Calculated properties

Cu(P(CH3)3)(acac) adsorbed on Al-terminated θ-CuAl2(001) precovered with 21.9 Cu per nm², 1.83 nm² cell, acac: acetylacetonate; optB88-vdW//rev-vdW-DF2 (remark: the same calculation in rev-vdW-DF2 missed its lab check on clean surfaces; the surface itself rearranges; a bond is so stretched that an adsorbate may be little more than its pieces; the layer rearranges into a lower form than its reference; an adsorbed state may be short-lived; it may split as it lands; the layer is metastable; the clean surface was searched harder than the layer); change in adsorption energy relative to the clean surface (positive = weaker binding) 1.03 eV
CH3N(CH3)CH2CH(O)N(CH3)CH3(ads) → CH3N(CH3)CH2CHN(CH3)CH3(ads) + O(ads) on the Co(0001) surface; rev-vdW-DF2; C-O bond length in the transition state (breaking bond) 2.36 Å; rigid-slab imaginary frequency at the first-order saddle point, given as a positive number 49 cm-1; q_Bader(ads) at the TS -0.47 e; E_ZPE(TS) − E_ZPE(IS) -0.06 eV
amorphous HfO2 film on amorphous InGa3Zn2O8, In atom (bonded to 6 O at 2.09 to 2.38 Å; 2.3 Å from the defect's centre; 2.8 Å into the amorphous InGa3Zn2O8 from the interface) at interstitial H (charge +1; 0.9 Å into the amorphous InGa3Zn2O8 from the interface) in a stack; PBEsol ΔSCF on HSE06 geometries (remark: atoms' shifts narrowly missed their lab check; one small model of the interface); In 3d binding energy shift with respect to the same atom without the defect 0.41 eV; ΔE_B^initial(In 3d) vs. the same atom without the defect 0.42 eV; In 3d chemical shift due to final-state effects, relative to the same atom in the defect-free system -0.01 eV
GaP (F-43m, #216), interstitial He atom at a coherent twin interface on the (111) plane, a rotation twin, charge 0; r²SCAN (VASP); Bader charge on He at the most stable fault site -0.1 e; distance from He to its nearest Ga neighbour at the most energetically favourable site in the fault 2.517 Å; Q_Bader(He), far from the fault -0.1 e; smallest helium–gallium separation well away from the fault 2.414 Å; relaxation volume far from the fault 3.7 Å^3
monoclinic HfO2 (P21/c), Sc on Hf's site next to interstitial Cu, net spin 1 μB at charge +1 and 0 μB at charge 0; HISS (remark: such values missed their lab check); reorganisation energy λ for q = +1, starting at the q = 0 equilibrium geometry 1.81 eV; HR factor, q = +1, starting at the q = 0 geometry 67; 1D effective phonon energy ħΩ, charge +1, +1/0 CCD 24 meV; reorganisation energy λ for q = 0, starting at the q = +1 equilibrium geometry 1.51 eV; HR factor, q = 0, starting at the q = +1 geometry 64; 1D effective phonon energy ħΩ, charge 0, +1/0 CCD 20 meV
amorphous 3:2:1 indium-gallium-zinc oxide, O atom (bonded to 2 In and 1 Ga; 3.18 Å from the defect) at an O vacancy (charge 0; the missing O was bonded to 1 In, 1 Ga and 1 Zn; nearest metals Zn at 2.1 Å, In at 2.3 Å, Ga at 2.5 Å, Ga at 2.6 Å and Zn at 3.2 Å); HSE06 on r²SCAN geometries (remark: such values missed their lab check; a learned potential made the glass); ¹⁷O quadrupolar coupling constant C_Q -4.24 MHz
N_Si + H near the Si3N4/Si(001) interface, 4.3 Å into the Si from interface 1; HSE06 hybrid DFT (remark: one site in one model; the passivant doesn't stay bonded at the defect; this method missed its lab check); Fermi energy relative to the Si VBM at which charge states +2 and 0 are equally stable 0.27 eV
reaction SiH3CH3* → SiH2CH3* + H* on Si-terminated TaSi2(10-12) precovered with 7.9 CH3O per nm², 1.53 nm² cell; optB88-vdW//rev-vdW-DF2 (remark: the same calculation in rev-vdW-DF2 missed its lab check on clean surfaces' barriers; the surface itself rearranges; the layer rearranges into a lower form than its reference; an adsorbed state may be short-lived; it may split as it lands; the layer has a lower arrangement that the search missed; counts from the reactant's rearranged layer; the top may be too high, as its layer is in a higher form than the reactant's; the search may have missed a lower arrangement of the layer; may include a further rebuilding of the surface; the barrier may be far too high, as the top wasn't joined to the reactant; no saddle, as the path falls straight to the products); proposed-path barrier height above the adsorbed initial state 0.66 eV
3C-SiC (F-43m, #216), point defect Mg(Si), net spin 2 μB at charge 0 and 1 μB at charge -1; HISS; mass-weighted atomic displacement between the relaxed 0 and -1 charge states 0.85 amu^½ Å; largest atomic displacement between the 0 and -1 charge states 0.09 Å
Hf0.5Zr0.5O2:(Zn,W) in the polar Pca2₁ phase, on 3.12% and 3.12% of cation sites respectively, stress-free, one quasi-random Hf15Zr15ZnWO64 cell, single domain, axis 1 the long one and 3 along the polarization as counted from fluorite; HSE06 hybrid DFT (remark: not checked against measurements); second-order elastic constant C11 310 GPa; second-order elastic constant C22 393 GPa; second-order elastic constant C33 387 GPa; second-order elastic constant C23 124 GPa; second-order elastic constant C13 84 GPa; second-order elastic constant C12 118 GPa
P replacing In near the interface between pseudomorphic In0.5Ga0.5As and the InP(001) substrate, 6.8 Å into the InP from interface 1, at a site bonded to 4 P; TASK (remark: one site in one model; shallow levels aren't counted); thermodynamically stable charge state for E_F at the In0.5Ga0.5As valence band maximum 2 e; thermodynamically stable charge state at E_F = E_CBM in In0.5Ga0.5As 0.00 e
(101) surface of α-cristobalite SiO2 with 4.9 Q³ silanols/nm², band of the Ru-O stretch of OH bonded to Ru (one mode per cell) at the reacting site after the step O-Ru(C5H5)* + H2O → O-Ru(OH)* + CpH (earlier: RuCp2 binds at O-H and loses Cp as CpH), 1.6 nm² cell; GGA-PBEsol (remark: not checked against measurements; the product may have lower forms; less sure, as it couples to atoms that were held); absolute IR intensity A per cell (E-field perpendicular to the surface) 23 km/mol
CoSi2 (fluorite, C1), Σ11 (113)[1-10] symmetric tilt GB, Mo on Co site, one solute atom per 0.94 nm²; r2SCAN meta-GGA (remark: not checked against measurements; the fracture surfaces are metastable; the host has moments that may be an artifact); free-surface segregation energy from its most stable form, off the lattice sites beside an empty Co site, in bulk CoSi2 (negative if bound) (solute left where the cleavage finds it) -1.45 eV
p(2×2)-O/Ir(111) (0.25 ML, fcc hollow), W atom (bonded to O and 4 Cl, and to O of the surface) of intact adsorbed WOCl4, coverage 0.98 per nm²; RPBE ΔSCF on r²SCAN+rVV10 geometries (remark: its lab check passed, but had no case like this; partly dissociated, with a bond stretched by over 18%; its calibration, in a metal, may not carry over; at best metastable, as a reacted form is lower; a bond of the surface opens; less sure for a transition metal in a compound); W 4f7/2 binding energy (referenced to the Fermi level, calibrated to one measured line) 33.36 eV
amorphous 1:3:6 indium-gallium-zinc oxide, Ga atom (bonded to 4 O; 2.76 Å from the defect) at interstitial H (charge +1; as a hydroxyl; nearest metals Zn at 2.4 Å, Zn at 2.4 Å, Zn at 2.6 Å, Ga at 2.8 Å and Zn at 2.8 Å); HSE06 on r²SCAN geometries (remark: such values missed their lab check; a learned potential made the glass; includes a lasting rearrangement of the glass); ⁷¹Ga quadrupolar coupling constant C_Q -8.6 MHz
pre-reaction complex of the gas-phase abstraction Mo(N(CH3)2)4 + CH3 → Mo(CH3NCH2)(N(CH3)2)3 + CH4, doublet; PW6B95-D3(BJ)//ωB97X-D3(BJ) (remark: not checked against measurements); enthalpy at 298 K with respect to the infinitely separated reactants -111.7 kJ/mol
reaction of [Ge(OH)5]⁻ with C3H6O3 in water to give [Ge(C3H4O3)(OH)3]⁻ and 2 H2O, ligand, in any protonation state: L-lactate; r²SCAN-D4/SMD//B3LYP-D4 with 12 explicit outer waters (remark: not checked against measurements, and ωB97M-V/SMD's mean absolute error on binding constants is 2.5 log units); log K at 25 °C 8.3
Hf0.5Zr0.5O2 (polar orthorhombic, Pca2_1) co-doped with Al on 3.12% and Sc on 3.12% of cation sites, with charge-compensating vacancies on 1.56% of the O sublattice, stress-free, one quasi-random Hf15Zr15AlScO63 cell, lowest unconstrained path found for polarization reversal in 32 formula units; GGA-PBEsol (remark: not checked against measurements); polarisation switching barrier 33.7 meV per formula unit
bond-cleaving attack of water, assisted by H3PO4, on the Si–N bond of the SiON cluster model Si(OSiH3)(NH2)2-NHSiH3 in the aqueous phase, 3 further explicit waters, etchant at 1 mol/L, associative path; LC-ωPBE-D3(BJ)/SMD//B3LYP-D4 (remark: this method missed its lab check; probably overstates the barrier, as another protonated group would leave first; another of the molecules may react from a side branch more easily; ωB97M-V's Si-N barriers are far below those from measured etch rates); activation free energy at 25 °C (largest rise from the reactants or any earlier minimum) 65.1 kJ/mol; log10(k_Eyring/s⁻¹) per bond at 25 °C with 1 mol/L etchant 1.4
the aqueous cleavage of the Si-Si bond of SiF2-Si on an edge of a ten-atom cage cut from silicon and capped with H, as on a (100) face (a cluster model of silicon) by acid hydrolysis with H3O⁺, 3 further explicit waters, etchant at 1 mol/L, associative path; LC-ωPBE-D3(BJ)/SMD//B3LYP-D4 (remark: this method missed its lab check; probably too high, as the hydronium must stay beside the bond); ΔG(separated reactants → reactant complex) at 25 °C 39.0 kJ/mol; free energy of intermediate 1 (adduct) at 25 °C with respect to the separated reactants 67.3 kJ/mol; ΔG(separated reactants → adduct Int2) at 25 °C 85.0 kJ/mol; G(Int3) − G(separated reactants) at 25 °C (Int3: bond cleaved, new group on the centre) 136.2 kJ/mol; ΔG_PC relative to isolated reactants (T = 25 °C) -36.9 kJ/mol
InGaZnO4:I (R3m) at a doping concentration of 7.7×10²⁰ cm⁻³ (1.56% of O replaced), crystal with Ga and Zn in separate layers, periodic array of neutral dopants, site beside 1 Ga and 3 Zn, at the undoped r2SCAN lattice, no spin-orbit coupling; LAK on r²SCAN geometries (remark: the same calculation in HSE06 missed its lab check); Burstein–Moss shift ΔE_BM (undoped host, rigid bands, same electron concentration) 0.979 eV; optical effective mass of the undoped host in the rigid-band approximation at the same electron concentration 0.394 mₑ; unscreened ħω_p (undoped host, rigid bands, same electron concentration) 1.64 eV
α-Al2O3 (R-3c, #167), O(i)-Si(Al) associate, charge -3; r2SCAN meta-GGA; Bader partial charge q on one aluminum atom lying 3.8 Å from the defect center 2.51 e; Bader partial charge q on one oxygen atom lying 3.9 Å from the defect center -1.64 e; Bader partial charge q on one aluminum atom lying 3.9 Å from the defect center 2.51 e
amorphous gallium zinc oxide with an atomic Ga:Zn ratio of 5:1, O atom (neighbours Ga at 1.84 Å (which has 4 O), Ga at 1.89 Å (5 O), Zn at 2.02 Å (5 O)), defect-free, quenched sample 8; HSE06 ΔSCF on r²SCAN geometries (remark: not checked against measurements; a learned potential made the glass); XPS chemical shift ΔE_b of the O 1s level relative to its mean in the defect-free film -0.15 eV
ZnSnO3 glass, reaction Zn-O + H2 → Zn-H + H-O of one molecule with one Zn-O bond, at the bond with the lowest transition state found; r²SCAN on r²SCAN+rVV10 geometries (remark: barely checked against measurements; a learned potential made the glass; probably about 0.2 eV too low, to judge by coupled cluster on molecules; the search is unsure in glasses with a metal; reducing the cations instead may be far more favourable; the molecule may have easier ways to react); ΔE‡ relative to the molecule's lowest minimum beside the bond 0.34 eV
bare Ru(0001), band of the C-C stretch of CH bonded to two C, Pt and Ru (mixed with the bend of CH bonded to two C, Pt and Ru; the lower in wavenumber of 2 such; 2 modes per cell) at the reacting site after the step Pt(MeCp)Me3 → C9H15Pt* + H* (Pt(MeCp)Me3 dissociates at a C-H bond of the ring's methyl), 1.0 nm² cell; r²SCAN+rVV10 (remark: not checked against measurements; the product may have lower forms); absolute IR intensity A per cell (E-field perpendicular to the surface) 4.1 km/mol
amorphous 2:1:1 indium-gallium-zinc oxide, Zn atom (neighbours O at 1.82, 1.95, 2.01 and 2.12 Å; nearest metal Ga at 2.83 Å; 3.87 Å from the defect) at interstitial H (charge +1; as a hydroxyl; nearest metals Zn at 2.5 Å, In at 2.5 Å, Ga at 2.7 Å, In at 2.7 Å and In at 2.9 Å); r2SCAN meta-GGA (remark: not checked against measurements; a learned potential made the glass; includes a lasting rearrangement of the glass; without the cell's charged background, about 0.2 eV higher per unit of positive charge; with the core hole its sign may differ); ΔE_B(Zn 1s, initial state) with respect to the pristine-film Zn average 0.03 eV; initial-state ΔBE(Zn 1s) vs. the same atom without the defect 0.28 eV
the gas-phase oxidative addition Mo(CH2CHCH2)Cp(CO) + CH4 → MoH(CH2CHCH2)(CH3)Cp(CO); PBE0-D3(BJ)//ωB97X-D3(BJ) (remark: the same calculation in ωB97M-V missed its lab check on transition metals' reaction enthalpies; the path may end in a higher isomer of the product); enthalpy of reaction at 298 K -6.1 kJ/mol
gas-phase proton-transfer reaction Pt(OH)Cl(CO)2 + H2O → Pt(OH)2(CO)2 + HCl; ωB97M-V//ωB97X-D3(BJ) (remark: this method missed its lab check on transition metals' reaction enthalpies); enthalpy of reaction at 298 K 89.0 kJ/mol; free enthalpy of reaction Δ_rG at 100 °C and 1 bar 89.1 kJ/mol; free enthalpy of reaction Δ_rG at 200 °C and 1 bar 89.0 kJ/mol; free enthalpy of reaction Δ_rG at 300 °C and 1 bar 88.8 kJ/mol; free enthalpy of reaction Δ_rG at 400 °C and 1 bar 88.5 kJ/mol
GeH(SiH3)2-H cluster modelling SiGe, with its Ge-H bond oxidized by H2O2 + F⁻ in aqueous solution, 3 further explicit waters, etchant at 1 mol/L, its parts already together, one-step oxidation; PBE0-D3(BJ)/SMD//B3LYP-D4 (remark: this method missed its lab check; the change with temperature is unreliable; B3LYP-D4 and ωB97M-V disagree, so the saddle may be misplaced; ωB97M-V's barriers for Ge and SiGe are far above those from measured etch rates); log10 k (Eyring, per bond, k in s⁻¹, 80 °C, 1 M preassociated etchant) -7.8
polar orthorhombic (Pca21) Hf0.25Zr0.75O2 with Sc on 12.5% of the cation sites and compensating vacancies on 3.12% of the O sites, stress-free, one quasi-random Zr21Hf7Sc4O62 cell, single domain, axis 1 the long one and 3 along the polarization as counted from fluorite; r²SCAN+rVV10; clamped-ion component C33 of the elastic tensor 438 GPa
the gas-phase ion-pair formation e⁻ + WHEt5 → WEt5⁺ + H⁻ + e⁻; PBE0-D3(BJ)//ωB97X-D3(BJ) (remark: not checked against measurements); thermochemical threshold E_th(0 K) 7.37 eV
silicon (100) surface in the 2×1 reconstruction with one fluorine atom bonded to each dimer atom, C atom (in C5H2F6O2; bonded to O and 2 C) of reacted hexafluoroacetylacetone (enol) (inserted into a surface Si-Si bond), coverage 0.85 per nm²; PBEsol ΔSCF on r²SCAN+rVV10 geometries (remark: its lab check passed, but had no case like this; other products may be lower); C 1s BE (vs. E_vac of the adsorbate-free surface, one-point calibration to experiment) 292.45 eV